formula	system	functional	remark	ground-state Bader charge of O [e]	net Bader charge of the core-ionized oxygen atom, core-hole charge included [e]	CLS_max − CLS_min for O 1s over like atoms (initial state) [eV]
hydroxylated monoclinic HfO2(001), with 7.6 bridging OH per nm²	surface O atom (bonded to 2 Hf, and to Zn of the adsorbate; 0.7 Å below the adsorbate-free surface's top heavy atom; one of 2 alike) beside the adsorbed product of the step O-H* + ZnEt2 → O-ZnEt* + C2H6, coverage 0.95 per nm²	r2SCAN on r2SCAN+rVV10 geometries	the product may have lower forms	-1.31	-0.80	0.19